First-principles data

Li<sub>2</sub>CoSnO<sub>4</sub> in P2/m, #10 by r²SCAN+U => b-axis electron effective mass 0.40 mₑ, conduction-band effective mass at 10° from the c axis 0.46 mₑ, m<sub>e</sub>* at 10° from the (100) plane normal 0.60 mₑ
SrP<sub>2</sub>TeO<sub>8</sub> in P2<sub>1</sub>/c, #14 by r²SCAN => E<sub>form</sub> -2.35 eV/atom